DFT results

SrB4O7 (010) in Pmn21, orthorhombic by r2SCAN => surface formation energy 0.91 J/m2